DFT results

1. rhombohedral Au1 S2 Sb1 in R-3m: PBEsol (remark: doubtful: it includes the strain energy of another functional's geometry) formation enthalpy -0.04 eV atom⁻¹
2. In3Se2S in Cm: PBE+D3(BJ) formation enthalpy -0.51 eV atom⁻¹
3. monoclinic Cu2 Pt1 in C2/m: PBE formation enthalpy -0.13 eV atom⁻¹
4. TaO2 in P63/mmc: vdW-DF-cx (remark: doubtful: it includes the strain energy of another functional's geometry) formation enthalpy -2.44 eV atom⁻¹
5. monoclinic Cu5 In3 O4 in Cm: PBEsol formation enthalpy -0.44 eV atom⁻¹
6. cubic Al1 N1 in Fm-3m: AM05 formation enthalpy -1.44 eV atom⁻¹ [measured: Al1 N1 (P63mc): formation enthalpy = -76.1 kcal/mol, or -1.65 eV/atom (298 K, dissociation pressure)]
7. hexagonal Cu1 I3 K1 in P63/mmc: SevenNet-l3i5 (machine-learned potential) formation enthalpy -0.71 eV atom⁻¹
8. trigonal Cd1 Mg2 O4 Zn1 in P3m1, P3m1-ordered, unlike-pair fraction 20%: PBE formation enthalpy -1.91 eV atom⁻¹
9. cubic Ag3 Cl4 Cu1 in P-43m: PET-OMat-S (machine-learned potential) formation enthalpy -0.57 eV atom⁻¹
10. wurtzite CuI in P63mc: LDA formation enthalpy -0.38 eV atom⁻¹ [measured: CuI (F-43m): formation enthalpy = -68.2 kJ/mol, or -0.353 eV/atom (298 K)]
11. LuAlO3 in C2/m: PBEsol (remark: doubtful: it includes the strain energy of another functional's geometry) formation enthalpy -3.23 eV atom⁻¹
12. Ta2NbSi6 in C222: PBE formation enthalpy -0.51 eV atom⁻¹